First-principles data

3C-silicon carbide, Rh_Si, M_tot = 0 μ_B at q = +1, M_tot = 1 μ_B at q = 0 | HISS + one-dimensional multiphonon theory with HSE06 coupling (remark: the carrier changes its orbital on the way; other routes probably dominate; such values missed their lab check badly, and real capture can be far faster) | direct multiphonon capture cross-section at 300 K (hole capture at charge 0): 2.1e-24 cm²
In-Ga-O in the amorphous phase (In:Ga at. ratio 3:1), O atom (bonded to 3 In at 2.08 to 2.26 Å), non-defective cell, melt-quench realization 8 | r2SCAN with semicore states (remark: such values missed their lab check; a learned potential made the glass) | quadrupole coupling C_Q of ¹⁷O: 4.53 MHz